{"compound": "NbS3-I", "space_group": "P-1", "system": "P on S's site, site 2i at 0.04 0.13 0.84", "method": "DD-RSH-CAM", "transition level ε(0/+) measured from the VBM [eV]": 0.47, "donor ionization energy (0/+) [eV]": 0.63, "acceptor ionization energy (-/0) [eV]": 0.92, "transition level ε(-/0) measured down from the CBM [eV]": 0.18}
{"compound": "BaIn2O4", "space_group": "P21/m", "system": "Ba vacancy", "method": "r2SCAN with HSE06 band edges", "emission linewidth at 300 K for electron capture by the -1 charge state [eV]": 0.58}